Simulation summary

Formula & Symmetry & Method & Result \\
\hline
sodium lithium rhenium chloride (NaLiReCl$_6$) & P$\bar{3}$1c & r2SCAN & convex hull distance ΔE$_{hull}$ 0.0 meV atom⁻¹; E$_{coh}$ 3.43 eV per atom; D$_{calc}$ 3.38 g/cc; formation energy E$_f$ calculated with spin–orbit coupling (SOC) -1.427 eV per atom \\
BaSr(SO$_4$)$_2$ & P$\bar{3}$m1 & HSE06 & computed E$_g$ (direct) 6.78 eV; computed E$_g$ (with SOC) 6.78 eV \\
tantalum gallium carbide (Ta$_5$Ga$_2$C$_3$) & R$\bar{3}$m & r2SCAN & L* 80; color coordinate a* -1; CIELAB b* 2; CIE 1976 a,b chroma 2 \\
AgCm2Cl8 & C2/m & r2SCAN+rVV10 & total magnetization 13 μB per formula unit; saturation magnetization 0.58 T \\
Ta$_2$BS & P6$_3$/mmc & r2SCAN & minimum tantalum–boron bond distance d$_{min}$ 2.25 Å; minimum tantalum–sulfur bond distance d$_{min}$ 2.61 Å \\
silver aluminum chromium selenide (AgAlCr$_4$Se$_8$) & F$\bar{4}$3m & r2SCAN & spin splitting between the valence band edges 0.03 eV; conduction band edge splitting ΔE$_c$ between spin channels 0.03 eV \\
lithium scandium carbide (LiScC) & F$\bar{4}$3m & HSE06 & computed E$_g$ (direct) 1.71 eV; computed E$_g$ (with SOC) 1.70 eV \\
Rb2TcI2Cl4 & I4/mmm & r2SCAN+rVV10 & electron occupation of the 4p subshell per rubidium atom 6.0; barycentre of the filled part of the Rb 4p band referenced to the valence band edge E$_v$ -9.63 eV; electron occupation of the 4d subshell per technetium atom 5.3; barycentre of the filled part of the Tc 4d band referenced to the valence band edge E$_v$ -2.87 eV; electron occupation of the 5p subshell per iodine atom 5.4; barycentre of the filled part of the I 5p band referenced to the valence band edge E$_v$ -1.10 eV \\
Ni$_3$Cu intermetallic & R$\bar{3}$m & r2SCAN & electron occupation of the 3d subshell per nickel atom 8.9; occupied Ni 3d band center relative to the Fermi level -1.85 eV; electron occupation of the 3d subshell per copper atom 9.7; occupied Cu 3d band center relative to the Fermi level -2.97 eV \\
SrAg2TiF8 & P2/m & HSE06 & computed band gap E$_g$ 3.45 eV \\
Ba2PdAg3Bi4 & P-4m2 & r2SCAN+rVV10 & density of states at the Fermi level 0.44 per eV per atom \\
Ca4Pd2Ag5 & P2/m & r2SCAN & incompressibility 55 GPa \\
C22H19NOSe & P1 & r2SCAN+rVV10 & computed band gap E$_g$ 2.28 eV \\
lanthanum chromium carbide (La$_3$CrC$_3$) & Cmcm & r2SCAN & L* 70; color coordinate a* -1; CIELAB b* 3; CIE 1976 a,b chroma 3 \\
C$_{28}$H$_{26}$N$_4$O$_4$ & P$\bar{1}$ & r2SCAN+rVV10 & electron occupation of the 2p subshell per carbon atom 2.8; barycentre of the filled part of the C 2p band referenced to the valence band edge E$_v$ -4.54 eV; electron occupation of the 1s subshell per hydrogen atom 0.7; barycentre of the filled part of the H 1s band referenced to the valence band edge E$_v$ -5.46 eV; electron occupation of the 2p subshell per oxygen atom 4.7; barycentre of the filled part of the O 2p band referenced to the valence band edge E$_v$ -3.46 eV \\
lanthanum platinum sulfide (La$_6$PtS$_5$) & C2/m & r2SCAN+rVV10 & hyperbolic bandwidth 0.00 eV; mean imaginary part of the interband dielectric function from 800 to 2500 nm 32 \\
ZrPdPtZn intermetallic & I$\bar{4}$m2 & r2SCAN & imaginary part of the interband dielectric function at 0.5 eV 57; imaginary part of the interband dielectric function at 0.75 eV 43; imaginary part of the interband dielectric function at 1 eV 34; imaginary part of the interband dielectric function at 1.25 eV 30; imaginary part of the interband dielectric function at 1.5 eV 28; imaginary part of the interband dielectric function at 2 eV 22 \\
AuSn intermetallic & Fddd & r2SCAN & hyperbolic bandwidth 0.00 eV; mean imaginary part of the interband dielectric function from 800 to 2500 nm 45 \\
potassium thallium zinc chloride (KTlZn$_2$Cl$_8$) & C2/m & r2SCAN+rVV10 & splitting of the top two valence bands 0.00 eV \\
rubidium platinum osmium oxide (RbPtOsO$_6$) & Imma & r2SCAN & Fermi-level DOS projected onto Pt 5d orbitals (per eV per Pt atom) 0.33; Fermi-level DOS projected onto Os 5d orbitals (per eV per Os atom) 1.19; Fermi-level DOS projected onto O 2p orbitals (per eV per O atom) 0.29 \\
Sc$_2$Pd$_4$GaSn intermetallic & R$\bar{3}$m & r2SCAN & volume 16.7 Å³ per atom \\
CaYNi$_2$ intermetallic & R3m & r2SCAN+rVV10 & density of states at the Fermi level 0.55 per eV per atom \\
BaScSb & I4/mmm & r2SCAN+rVV10 & imaginary part of the interband dielectric function at 3 eV 8.9; imaginary part of the interband dielectric function at 5 eV 7.0 \\
Ca4ZrNb3N8 & R-3m & r2SCAN & position of the reflectivity dip 710 nm; dip reflectivity R$_{dip}$ 9 % \\